{"compound": "KNiO₂", "space_group": "P1̄", "method": "r²SCAN+U", "largest atom-resolved magnetic moment [Bohr magnetons]": 0.92, "μ0M [T]": 0.00, "min(E_non-FM) − EFM [meV per magnetic atom]": -19}
{"compound": "CrRh3O6", "space_group": "R-3", "method": "r²SCAN", "largest atom-resolved magnetic moment [Bohr magnetons]": 2.36, "μ0M [T]": 0.00, "min(E_non-FM) − EFM [meV per magnetic atom]": -4}